Si(111), with one F on each top Si atom, etch step (*Si)3Si• + CH3Cl(g) → (*Si)3SiCl + CH3(g) (the dangling bond taking Cl from CH3Cl), 1.15 nm² cell | r²SCAN+rVV10 | length of the new Si-Cl bond in the product 2.06 Å